Calculated properties

An O atom (neighbours Ga at 1.84 Å (which has 4 O), Zn at 2.03 Å (4 O), Ga at 2.11 Å (6 O), Zn at 2.26 Å (5 O); 2.31 Å from the defect) at interstitial H (charge 0; as H on metal; nearest metals Zn at 1.8 Å, Ga at 2.5 Å, Ga at 2.6 Å, Ga at 2.8 Å and Zn at 2.9 Å) in InGaZnO4 in the amorphous phase was studied in HSE06 on r2SCAN geometries (remark: a learned potential made the glass; the structure isn't a minimum in HSE06; this form is never the stable one in HSE06), where its isotropic ¹⁷O hyperfine coupling equals -31.4 MHz, its principal ¹⁷O hyperfine value (smallest in size) equals -9.4 MHz, its principal ¹⁷O hyperfine value (middle in size) equals -9.6 MHz and its principal ¹⁷O hyperfine value (largest in size) equals -75.2 MHz.